DFT results

MgBF$_5$ [C2/c, no. 15], (010) facet, outermost layer 2 F, subsurface B, from the bulk band edges by HSE06 -> electron affinity (EA) 1.68 eV